GW (G₀W₀@r²SCAN) run on Ga3Sr3N5 (space group P-1) finished: calculated band gap = 2.8 eV
DFT-HSE06 run on Ru3Cr (space group Pmm2) finished: calculated band gap = 0.0 eV
DFT-HSE06 run on BiInS2 (space group P3m1) finished: calculated band gap = 0.0 eV
r²SCAN+rVV10 run on C20H12Br5I (space group P-1) finished: calculated band gap = 3.3 eV